First-principles data

Q: What does rVV10 give for Bi1 S6 Sb3 [No. 8]?
A: The shortest distance from Bi to its first shell of neighbours is 2.814 Å and the longest distance from Bi to its first shell of neighbours is 2.935 Å.

Task: estimate the PET-OMat-S (machine-learned potential) result for Pb4 S1 Se2 Te1 [No. 160] (remark: without LO-TO splitting).
Answer: highest zone-center phonon 187 cm⁻¹

Q: What does PBEsol give for Mg2 N4 Ta1 V1 [No. 10]?
A: The bulk modulus is 211 GPa.

Q: What does PBEsol give for ilmenite-type LiNbO3 [No. 148] ([1-100]–[11-20] shear strain: +3%)?
A: The energy relative to the unstrained cell is 1.711 meV/atom and the shear stress is 1.649 GPa.